DFT-PBEsol run on MgGeN2 [P3m1, No. 156], under biaxial strain of +3% in the (0001) plane, other dimensions fixed finished: energy relative to the unstrained structure = 21.13 meV per atom, ⟨σ∥⟩ (tension positive) = 8.977 GPa
r2SCAN+rVV10 run on BaSrZr2O6 [Amm2] finished: computed band gap Eg = 3.83 eV
MACE-MPA-0 (machine-learned potential) run on AlFeBi2O6 [P4/mmm, No. 123] finished: lowest q = 0 optical phonon frequency ν_opt (minus sign if imaginary) = -198.2 1/cm
DFT-PBE run on BaFe2P2O8 [P-1] finished: volume = 12.7 Å3/atom